Task: estimate the DFT code (r2SCAN, Freysoldt) result for fourfold vacancy beside Sn in polar HfO2 at Δμ(O) = −1 eV.
Answer: energy depth of the first captured electron 2.62 eV, photoionization energy of the first trapped electron 4.05 eV, effective correlation energy U_eff -0.406 eV and binding energy (BE) 0.185 eV

Task: estimate the VASP (PBEsol, Makov-Payne) result for fourfold-coordinated F next to Ti in Y2O3 at Δμ(O) = −2 eV.
Answer: energy depth of the first captured electron 1.04 eV, E_rel (first electron) 1.08 eV and binding energy (BE) -0.0591 eV